{"formula": "RhPt₂Zn", "sg": "P4/mmm, #123", "xc": "r2SCAN meta-GGA", "4d-projected local density of states at the Fermi level per eV per rhodium atom": 0.92, "5d-projected local density of states at the Fermi level per eV per platinum atom": 0.59, "3d-projected local density of states at the Fermi level per eV per zinc atom": 0.021}